[r²SCAN] tetragonal AgRuTi4 (space group No. 123): ρ_calc = 6.84 g/cm³, E_compound − E_competing phases = 15 meV per atom, atomisation energy per atom = 4.94 eV/atom, density of states at the Fermi level = 0.47 per eV per atom
[r²SCAN] cubic TlRh2Sc (space group No. 225): ρ_calc = 11.27 g/cm³, E_compound − E_competing phases = -42 meV per atom, atomisation energy per atom = 4.89 eV/atom, density of states at the Fermi level = 0.18 per eV per atom
[r²SCAN+rVV10] hexagonal Sb2Te (space group No. 164): ρ_calc = 6.46 g/cm³, E_compound − E_competing phases = 6 meV per atom, atomisation energy per atom = 2.77 eV/atom, density of states at the Fermi level = 0.05 per eV per atom
[r²SCAN] cubic Ga3Co8Mn4Si (space group No. 221): ρ_calc = 8.55 g/cm³, E_compound − E_competing phases = -3 meV per atom, atomisation energy per atom = 4.29 eV/atom, density of states at the Fermi level = 0.47 per eV per atom
[OFR2] hexagonal Ti3GaN2 (space group No. 194): ρ_calc = 5.75 g/cm³, density of states at the Fermi level = 0.60 per eV per atom
[r²SCAN] monoclinic BePd48P15 (space group No. 8): ρ_calc = 9.95 g/cm³, E_compound − E_competing phases = -5 meV per atom, atomisation energy per atom = 4.44 eV/atom, density of states at the Fermi level = 0.32 per eV per atom
[r²SCAN+rVV10] Ca5ZnO6 (space group C2/m): ρ_calc = 3.87 g/cm³, E_compound − E_competing phases = 54 meV per atom, atomisation energy per atom = 5.44 eV/atom
[r²SCAN] Sr2PoO (space group R-3m): ρ_calc = 6.14 g/cm³, E_compound − E_competing phases = 345 meV per atom, atomisation energy per atom = 4.18 eV/atom
[r²SCAN] cubic CrV6Ge (space group No. 200): ρ_calc = 6.78 g/cm³, E_compound − E_competing phases = 19 meV per atom, atomisation energy per atom = 4.61 eV/atom, density of states at the Fermi level = 0.51 per eV per atom
[r²SCAN] monoclinic Sb2O5 (space group No. 15), without spin polarization: ρ_calc = 6.66 g/cm³, atomisation energy per atom = 4.17 eV/atom; vs lab value: Sb2O5 (C2/c): density = 6.7 g/cm³, cohesive energy = 4.2 eV per atom
[r²SCAN] orthorhombic TiGeSi (space group No. 63): ρ_calc = 5.42 g/cm³, E_compound − E_competing phases = 55 meV per atom, atomisation energy per atom = 4.88 eV/atom, density of states at the Fermi level = 0.23 per eV per atom
[r²SCAN] tetragonal AlGaTi2 (space group No. 123): ρ_calc = 5.09 g/cm³, E_compound − E_competing phases = 8 meV per atom, atomisation energy per atom = 4.44 eV/atom, density of states at the Fermi level = 0.69 per eV per atom
[r²SCAN] trigonal BeZr36 (space group No. 164), without spin polarization: ρ_calc = 6.36 g/cm³, atomisation energy per atom = 5.59 eV/atom, density of states at the Fermi level = 0.86 per eV per atom
[GGA-PBEsol] rhombohedral Hf5Ga2N3 (space group No. 166): ρ_calc = 12.42 g/cm³, E_compound − E_competing phases = 18 meV per atom, density of states at the Fermi level = 0.32 per eV per atom
[r²SCAN] CNGS (NbGa3Ca3Si2O14): ρ_calc = 4.12 g/cm³, E_compound − E_competing phases = 11 meV per atom, atomisation energy per atom = 5.90 eV/atom; vs lab value: density = 4.15 g/cm³ (langasite type, single crystal, 298 K)
[r²SCAN] monoclinic TaRbO3: ρ_calc = 6.27 g/cm³, E_compound − E_competing phases = -14 meV per atom, atomisation energy per atom = 6.30 eV/atom
[r²SCAN] orthorhombic Tm2SrO4 (space group No. 62): ρ_calc = 8.31 g/cm³, E_compound − E_competing phases = -20 meV per atom
[r²SCAN] tetragonal CuTi2Sb3 (space group No. 115): ρ_calc = 7.34 g/cm³, E_compound − E_competing phases = 70 meV per atom, atomisation energy per atom = 3.80 eV/atom, density of states at the Fermi level = 0.61 per eV per atom
[r²SCAN] tetragonal Eu4LaO5 (space group No. 139): ρ_calc = 8.44 g/cm³, E_compound − E_competing phases = 10 meV per atom, atomisation energy per atom = 5.72 eV/atom, density of states at the Fermi level = 0.30 per eV per atom
[r²SCAN] FeB-type LaSi (space group Pnma): ρ_calc = 5.35 g/cm³, atomisation energy per atom = 5.10 eV/atom; vs lab value: density = 5.386 g/cm³ (orthorhombic, X-ray density)
[r²SCAN] orthorhombic Pd2BaGe (space group No. 59): ρ_calc = 7.43 g/cm³, E_compound − E_competing phases = 23 meV per atom, atomisation energy per atom = 4.24 eV/atom, density of states at the Fermi level = 0.38 per eV per atom
[r²SCAN] L12-ordered Au3Cu: ρ_calc = 16.85 g/cm³, E_compound − E_competing phases = 13 meV per atom, atomisation energy per atom = 3.56 eV/atom, density of states at the Fermi level = 0.27 per eV per atom
[r²SCAN] orthorhombic Ta2MgN4 (space group No. 63): ρ_calc = 9.45 g/cm³, E_compound − E_competing phases = 89 meV per atom, atomisation energy per atom = 6.46 eV/atom
[r²SCAN] orthorhombic BeTa4B3 (space group No. 25): ρ_calc = 13.71 g/cm³, E_compound − E_competing phases = -11 meV per atom, atomisation energy per atom = 7.55 eV/atom, density of states at the Fermi level = 0.21 per eV per atom
[r²SCAN+rVV10] monoclinic TaSr3O6 (space group No. 14): ρ_calc = 5.95 g/cm³, E_compound − E_competing phases = 85 meV per atom, atomisation energy per atom = 6.17 eV/atom
[r²SCAN] trigonal Ta4Ba5O15 (space group No. 164): ρ_calc = 7.94 g/cm³, E_compound − E_competing phases = -41 meV per atom, atomisation energy per atom = 6.84 eV/atom
[r²SCAN] perovskite Mn4Cu3NdO12: ρ_calc = 6.45 g/cm³, E_compound − E_competing phases = -4 meV per atom, density of states at the Fermi level = 0.20 per eV per atom
[r²SCAN] Ni3Sn-type CdMg3: ρ_calc = 3.60 g/cm³, E_compound − E_competing phases = -8 meV per atom, atomisation energy per atom = 1.63 eV/atom, density of states at the Fermi level = 0.28 per eV per atom
[r²SCAN] tetragonal Ru2PuCa2 (space group No. 139): ρ_calc = 7.40 g/cm³, E_compound − E_competing phases = 85 meV per atom, atomisation energy per atom = 4.06 eV/atom, density of states at the Fermi level = 0.79 per eV per atom
[r²SCAN] tetragonal Pd5MgTe (space group No. 123): ρ_calc = 9.57 g/cm³, E_compound − E_competing phases = -47 meV per atom, atomisation energy per atom = 3.96 eV/atom, density of states at the Fermi level = 0.31 per eV per atom
[r²SCAN] orthorhombic Pt5Mn3 (space group No. 65): ρ_calc = 15.94 g/cm³, E_compound − E_competing phases = -4 meV per atom, atomisation energy per atom = 5.40 eV/atom, density of states at the Fermi level = 0.43 per eV per atom
[r²SCAN] rhombohedral Cr7Ti6 (space group No. 166): ρ_calc = 6.01 g/cm³, E_compound − E_competing phases = 137 meV per atom, atomisation energy per atom = 3.90 eV/atom, density of states at the Fermi level = 0.83 per eV per atom